First-principles data

Hf-Li-Ga compound HfLiGa (No. 187), (11-20) facet, 4.4 Å thick layer by PBE -> average distance from each atom to its closest neighbor 2.915 Å, extent of the slab's atomic coordinates along the surface normal 3.956 Å, shortest interatomic distance 2.826 Å
Al3Ag (Pm-3m), (111) surface, 14.1 Å film by PBE -> average distance from each atom to its closest neighbor 2.864 Å, extent of the slab's atomic coordinates along the surface normal 12.20 Å, shortest interatomic distance 2.852 Å
Bi, thin (11-20)-oriented layer, thickness ≈ 12 Å, Sb substituted for the outermost Bi by PBE -> average distance from each atom to its closest neighbor 2.920 Å, thickness between the outermost atoms 8.589 Å, separation between a replacement atom and the closest atom in the rest of the thin film 3.085 Å
D011 Al3Ni, (010) facet, 11.0 Å thick layer by PBEsol -> average distance from each atom to its closest neighbor 2.398 Å, extent of the slab's atomic coordinates along the surface normal 9.806 Å, shortest interatomic distance 2.344 Å
zirconium germanide (ZrGe) (No. 194), (10-10) facet, 9.9 Å thick layer by PBE -> average distance from each atom to its closest neighbor 2.732 Å, extent of the slab's atomic coordinates along the surface normal 8.445 Å, shortest interatomic distance 2.719 Å
bcc Tl, (111) facet, 16.1 Å thick layer by PBE -> average distance from each atom to its closest neighbor 3.343 Å, extent of the slab's atomic coordinates along the surface normal 14.35 Å, shortest interatomic distance 3.305 Å
AgCuS (Cmcm), (100) surface, 3.9 Å film by PBEsol -> average distance from each atom to its closest neighbor 2.223 Å, extent of the slab's atomic coordinates along the surface normal 3.040 Å, shortest interatomic distance 2.156 Å
InTiAs2 (P3m1), (11-20) surface, 4.2 Å film by PBE -> average distance from each atom to its closest neighbor 2.684 Å, extent of the slab's atomic coordinates along the surface normal 2.248 Å, shortest interatomic distance 2.585 Å
SnGeO4 (Cmmm), (010) surface, 6.6 Å film by PBE -> average distance from each atom to its closest neighbor 1.946 Å, extent of the slab's atomic coordinates along the surface normal 6.101 Å, shortest interatomic distance 1.859 Å
RuIr2 (P-3m1), (0001) surface, 20.1 Å film by PBE -> average distance from each atom to its closest neighbor 2.679 Å, extent of the slab's atomic coordinates along the surface normal 17.67 Å, shortest interatomic distance 2.660 Å
niobium tungsten carbide (NbWC) (No. 156), (11-20) facet, 7.7 Å thick layer by PBEsol -> average distance from each atom to its closest neighbor 2.086 Å, extent of the slab's atomic coordinates along the surface normal 6.184 Å, shortest interatomic distance 2.018 Å
Rh, (110) film, about 13 Å thick, with Ni for the outermost Rh by PBEsol -> average distance from each atom to its closest neighbor 2.546 Å, thickness between the outermost atoms 11.51 Å, separation between a replacement atom and the closest atom in the rest of the thin film 2.442 Å
3R-MoSe2 (No. 160), isolated sheet, 4 layers thick by rev-vdW-DF2 -> average distance from each atom to its closest neighbor 2.539 Å, thickness between the outermost atoms 22.86 Å, mean interlayer distance 6.502 Å
manganese nickel aluminum silicide (MnNiAlSi) (No. 216), (110) facet, 8.0 Å thick layer by PBE -> average distance from each atom to its closest neighbor 2.408 Å, extent of the slab's atomic coordinates along the surface normal 6.609 Å, shortest interatomic distance 2.341 Å
CuSe2 (Pnnm), (110) surface, 7.9 Å film by PBE -> average distance from each atom to its closest neighbor 2.399 Å, extent of the slab's atomic coordinates along the surface normal 6.874 Å, shortest interatomic distance 2.372 Å
MoReS3Se (No. 6), isolated sheet, thickness 1 layer by PBE+D3(BJ) -> average distance from each atom to its closest neighbor 2.411 Å, thickness between the outermost atoms 3.471 Å, unit-cell parameter a 3.128 Å, cell length b 5.493 Å